Calculated properties

crystal  symmetry  method  enthalpy of formation [eV atom⁻¹]
Pr2IrB10  Pbam, No. 55  r²SCAN  -0.6
CaNi3Al2  P6/mmm, No. 191  r2SCAN+rVV10  -0.5
BaTl3  P63/mmc  revTPSS  -0.3
ScMn2Ga5  P4/mmm, No. 123  r²SCAN  -0.3
Ga2TeSe2  I41md  r²SCAN  -0.6
Rb2TeSe2  Cmc21, No. 36  r2SCAN+rVV10  -1.0
KPaO3  Pm-3m  r²SCAN  -3.4
KCu4Sb2  R-3m, No. 166  r²SCAN  -0.2
half-Heusler ZrRhSb  -  r2SCAN+rVV10  -1.1
MnNi3Ga  C2/c, No. 15  r²SCAN  -0.3
Sr6N3HBr2  P-3m1, No. 164  r²SCAN  -1.3
Lu4Zr3O12  P-1, No. 2  r²SCAN  -3.8